formula & symmetry & system & theory & remark & Fermi contact term of the ¹¹⁹Sn hyperfine interaction [MHz] & ¹¹⁹Sn dipolar hyperfine coupling T (A∥ = a$_{iso}$ + 2T) [MHz] \\
\hline
cassiterite (SnO$_{2}$) & - & substitutional zinc on the tin site, charge -1, spin 1/2, about Cs symmetry, nucleus: Sn with 6 O at 2.01 to 2.08 Å, 4.69 Å from the atom with the most spin & r2SCAN on HSE06 geometries & the isotropic part lacks core polarization & 26.4 & 0.45 \\
diamond cubic Si & Fd-3m & Sn on Si's site next to interstitial Cu, charge 0, spin 1/2, about C2v symmetry, nucleus: Sn with 4 Si at 2.53 to 2.59 Å and 1 Cu at 2.77 Å, part of the defect, 2.77 Å from the atom with the most spin & hybrid DFT (HSE06) & probably depends on the cell's size; the isotropic part lacks core polarization & -244 & -1.54 \\
wurtzite GaN & - & tin-vacancy pair (Sn$_{\mathrm{Ga}}$–V$_{\mathrm{N}}$), charge +1, spin 1/2, about C1 symmetry, nucleus: Sn with 3 N at 2.10 to 2.13 Å, part of the defect, 3.04 Å from the atom with the most spin & DD-PBE0 on HSE06 geometries & the isotropic part lacks core polarization & -1269 & -114 \\
monoclinic HfO2 & P21/c & N on O's site next to Sn on Hf's site, charge +2, spin 1/2, on the O site with 3 Hf at a mean 2.08 Å, about C1 symmetry, nucleus: Sn with 6 O at 2.01 to 2.21 Å, part of the defect, 3.15 Å from the atom with the most spin & hybrid DFT (HSE06) & the isotropic part lacks core polarization & -0.86 & -0.86 \\
alpha-quartz SiO$_{2}$ & - & tin-zirconium pair (Sn$_{\mathrm{Si}}$–Zr$_{\mathrm{Si}}$), charge +1, spin 1/2, about C1 symmetry, nucleus: Sn with 4 O at 1.90 to 2.01 Å, part of the defect, 2.01 Å from the atom with the most spin & DD-PBE0 on HSE06 geometries & the isotropic part lacks core polarization & 436 & 16.2 \\